DFT results

γ-InSe (R3m) with Br on 3.12% of the Se sites (5.3×10²⁰ cm⁻³), bulk layered crystal, periodic array of neutral dopants, site beside 3 In (in its layer's upper half, along z), at the undoped r2SCAN+rVV10 lattice, site symmetry 3m, no spin-orbit coupling by TASK on r2SCAN+rVV10 geometries (remark: not checked against measurements; another form is close in energy, and other methods may prefer it) => ratio of doped to pristine band group velocity at the Fermi level, with supercell folding corrected for 0.96, Bloch spectral weight of the unfolded band at the Fermi level EF 89 %, Br band character at EF 3.5 %, replaced-atom character of the undoped band at the Fermi surface 1.1 %
atomic nitrogen adsorbed on the Mo(110) surface with 2.3 preadsorbed acetylacetonate ligands per nm², 1.75 nm² cell, acac: acetylacetonate by RPBE//rev-vdW-DF2 (remark: the same calculation in rev-vdW-DF2 missed its lab check on clean surfaces; the layer has a lower arrangement that the search missed; the clean surface's cell may differ in width) => ΔE_ads relative to the clean surface (positive = weaker adsorption) 0.12 eV